Simulation summary

Compound & System & Functional & Core-level Ru 3d5/2 binding energy (from the Fermi level, calibrated to one measured line) [eV] & Core-level Ru 3d5/2 binding-energy shift (relative to the substrate's own line) [eV] & Initial-state part of the Ru 3d5/2 shift (relative to the substrate's own line) [eV] & Final-state (screening) part of the Ru 3d5/2 shift (relative to the substrate's own line) [eV] \\
\hline
pristine Ru(0001) & surface Ru atom (bonded to 9 Ru, and to S of the adsorbate; 0.1 Å above the adsorbate-free surface's top heavy atom) beside intact adsorbed SO2, coverage 0.99 per nm² & r²SCAN ΔSCF on r²SCAN+rVV10 geometries & 279.58 & -0.41 & -0.43 & 0.02 \\